| crystal | symmetry | system | method | remark | result |
|---|---|---|---|---|---|
| delafossite PdCoO2 | R-3m | +1.2% shear strain between [11-20] and [1-100] | DFT-LDA | - | average DOS within approximately ±0.2 eV of the Fermi level 0.255 states/eV per atom; mean Fermi speed 3.476 10⁵ m/s |
| Ge<sub>9</sub>C | R3m | lattice parameters set to Si<sub>9</sub>C values | HISS | - | average DOS within approximately ±0.2 eV of the Fermi level 0.029 states/eV per atom |
| Cd4SSe3 | Pmmm | - | GGA-PBEsol | - | average DOS within approximately ±0.2 eV of the Fermi level 0.262 states/eV per atom |
| TiNbMo2 | Pm | - | OFR2 | - | average DOS within approximately ±0.2 eV of the Fermi level 1.033 states/eV per atom; mean Fermi speed 3.993 10⁵ m/s |
| CaYB<sub>4</sub> | P6/mmm | lattice parameters set to CaScB<sub>4</sub> values | HSE | - | average DOS within approximately ±0.2 eV of the Fermi level 0.174 states/eV per atom |
| HfCdZn<sub>4</sub> | P4/mmm | - | HSE | - | average DOS within approximately ±0.2 eV of the Fermi level 0.202 states/eV per atom |
| Rh2PdAl | I4/mmm | - | HSE | - | average DOS within approximately ±0.2 eV of the Fermi level 0.868 states/eV per atom; mean Fermi speed 3.091 10⁵ m/s |
| SrCu<sub>3</sub> | R-3m | - | r²SCAN | - | average DOS within approximately ±0.2 eV of the Fermi level 0.367 states/eV per atom; mean Fermi speed 6.870 10⁵ m/s; orientationally averaged unscreened plasma frequency 5.213 eV; in-plane Drude plasma frequency 6.103 eV; ħω_p,c 2.656 eV; ρ × λ (directional average) 15.20 10⁻¹⁶ Ω m² |
| Mg2GaSn | I4/mmm | - | r²SCAN | - | average DOS within approximately ±0.2 eV of the Fermi level 0.417 states/eV per atom; mean Fermi speed 12.12 10⁵ m/s; orientationally averaged unscreened plasma frequency 9.556 eV; in-plane Drude plasma frequency 10.11 eV; ħω_p,c 8.339 eV; ρ × λ (directional average) 7.763 10⁻¹⁶ Ω m² |
| Ir5Au | P4/mmm | - | r²SCAN | - | average DOS within approximately ±0.2 eV of the Fermi level 0.880 states/eV per atom |
| LaCuNiGe2 | I-4m2 | on the lattice of LaCuAuGe2 | optB88-vdW | - | average DOS within approximately ±0.2 eV of the Fermi level 0.535 states/eV per atom |
| RuCu<sub>8</sub> | I4/mmm | - | DFT-LDA | - | average DOS within approximately ±0.2 eV of the Fermi level 0.694 states/eV per atom |
| In<sub>2</sub>At<sub>3</sub> | I4<sub>1</sub>/amd | - | r²SCAN | doubtful: the k-mesh, or the interpolation on it, may be too coarse | average DOS within approximately ±0.2 eV of the Fermi level 0.173 states/eV per atom |
| VSi | Pnma | - | r²SCAN | - | average DOS within approximately ±0.2 eV of the Fermi level 0.756 states/eV per atom |
| Pt<sub>3</sub>Ge<sub>2</sub> | P-3m1 | lattice parameters set to Rh<sub>3</sub>Ge<sub>2</sub> values | r²SCAN | - | average DOS within approximately ±0.2 eV of the Fermi level 0.595 states/eV per atom; orientationally averaged unscreened plasma frequency 6.198 eV; in-plane Drude plasma frequency 6.221 eV; ħω_p,c 6.153 eV; ρ × λ (directional average) 8.302 10⁻¹⁶ Ω m²; basal-plane ρλ 8.199 10⁻¹⁶ Ω m² |
| α-TiPt | - | - | optB86b-vdW | - | average DOS within approximately ±0.2 eV of the Fermi level 1.032 states/eV per atom; mean Fermi speed 3.279 10⁵ m/s |
| Rh3Co | Pm-3m | - | HISS | - | average DOS within approximately ±0.2 eV of the Fermi level 0.426 states/eV per atom; spin polarization near E<sub>F</sub> -59.89 %; largest atomic spin magnetic moment 2.132 μB |
| Sc<sub>3</sub>RuAg<sub>2</sub> | P4/mmm | +1% uniaxial deformation along [001] | HSEsol | - | average DOS within approximately ±0.2 eV of the Fermi level 0.506 states/eV per atom; strain energy E<sub>s</sub> 0.476 meV/atom; stress along the uniaxial loading direction (positive for tension) 1.119 GPa |
| Al<sub>2</sub>Cu | Pmmm | - | BEEF-vdW | doubtful: it relaxed to a cell whose proportions differ from the given one's by over 8% | average DOS within approximately ±0.2 eV of the Fermi level 0.338 states/eV per atom |
| CuHfN<sub>2</sub> | P3m1 | - | DFT-LDA | - | average DOS within approximately ±0.2 eV of the Fermi level 0.858 states/eV per atom; mean Fermi speed 2.647 10⁵ m/s |
| Y2Ni2Al | Immm | on the lattice of Er2Ni2Al | r²SCAN | - | average DOS within approximately ±0.2 eV of the Fermi level 0.619 states/eV per atom |
| SrAu2Al3 | P6/mmm | - | HSE | - | average DOS within approximately ±0.2 eV of the Fermi level 0.263 states/eV per atom |
| LaCoNiAs<sub>2</sub> | I-4m2 | -2% uniaxial deformation along [001] | HSE | - | average DOS within approximately ±0.2 eV of the Fermi level 0.364 states/eV per atom; spin polarization near E<sub>F</sub> 1.25 %; largest atomic spin magnetic moment 1.862 μB |
| InB4P5 | R3m | - | AM05 | - | average DOS within approximately ±0.2 eV of the Fermi level 0.193 states/eV per atom |